Pa$_2$AgRb$_2$Se$_6$ [C2/m, No. 12] / r2SCAN+rVV10 / electron effective mass m$_n$* (density of states): 10 mₑ / conduction band effective density of states N$_c$ at 300 K: 8.4e+20 cm⁻³ / energy of the next same-spin conduction band above the lowest conduction band: 0.00 eV / E$_{CBM}$(opposite spin) − E$_{CBM}$: 0.27 eV / valence band DOS mass: 12 mₑ / hole effective density of states (Nv) at 300 K: 1.1e+21 cm⁻³